According to TASK, CuAgGa$_{2}$O$_{4}$ (space group P2/m) has a calculated band-gap energy of 1.48 eV.
According to HSE06, TiO$_{2}$ (space group C2/m) has a calculated band-gap energy of 3.98 eV. In the lab, TiO2 (anatase, I41/amd) shows a band gap of 3.25 eV.
At the HSE06 level, ZnSe shows a calculated band-gap energy of 2.44 eV. Experimentally, it has a band gap of 2.7 eV (bulk).
According to DD-RSH-CAM, Ag$_{2}$ZnSiSe$_{2}$S$_{2}$ (space group Pc) has a calculated band-gap energy of 2.49 eV.